Simulation summary

[rVV10] SrThBr6 in Pmma, No. 51, isolated sheet, 2 ML: cleavage energy = 0.29 J/m²
[HSE06] CoCu6Al in P4/mmm, No. 123, neutral vacant Co site, 32-atom supercell, referenced to the pure elements (remark: doubtful: it includes the strain energy of another functional's geometry): formation energy = 1.17 eV
[r2SCAN] CoSb2O3Br2 in P-1, No. 2 (remark: not the ground state; doubtful): hole mass (harmonic mean over directions) = 2.022 m_e
[HSE06] (110) CsCl-type LaTl surface in Pm-3m, No. 221, 8.3 Å thick (remark: doubtful: it includes the strain energy of another functional's geometry): surface energy = 0.83 J/m²
[r2SCAN] Cr3MnO8 in Cm, No. 8: shear modulus (Hill average) = 74.20 GPa, Young's modulus (Hill average) = 196.4 GPa, largest spin moment on one atom = 2.703 μB, Poisson's ratio (Hill average) = 0.324, longitudinal speed of sound in a polycrystal = 8.109 km/s, transverse speed of sound in a polycrystal = 4.141 km/s
[HSE06] (110) Mg3BN3 surface in P4/mmm, No. 123, 6.5 Å thick: calculated smallest direct gap = 2.164 eV
[r2SCAN] (100) CaTi2Ga4 surface in I4/mmm, No. 139, 6.8 Å thick: work function = 4.52 eV
[SCAN+rVV10] Pb5Sn2Se7 in P-1, No. 2, In atom occupying a Sn lattice site, 1 of 4 replaced (remark: doubtful: it includes the strain energy of another functional's geometry): substitution energy = -0.07 eV
[HSE06+D3(BJ)] ZrP2O6F2 in P-3, No. 147, neutral vacant P site, 33-atom supercell, referenced to the pure elements (remark: doubtful: it includes the strain energy of another functional's geometry): formation energy = 17.82 eV
[HSE06] Ba2CaIn2Sb4 in C2/m, (010) surface, 5.1 Å film: calculated smallest direct gap = 0.385 eV
[PBEsol] Sr2YAg2 in P4/mbm, No. 127, Au atom occupying an Ag lattice site, 1 of 12 replaced: substitution energy = -1.07 eV
[optB88-vdW] normal spinel NiAl2O4, Zn atom occupying an Al lattice site, 1 of 16 replaced (remark: doubtful: it includes the strain energy of another functional's geometry): substitution energy = 4.33 eV